Si_Ga defect near the interface of Si$_{3}$N$_{4}$ with the polar faces of GaN, 4.0 Å inside GaN from its N-polar (000$\bar{1}$) interface with Si$_{3}$N$_{4}$ (interface 2), bonded to 4 N by r²SCAN (remark: one site in one model; shallow levels aren't counted) => thermodynamically stable charge state for all Fermi levels in the GaN gap 1 e